At the PBEsol level, SnCSi in P-3m1 shows a bulk modulus of 106 GPa.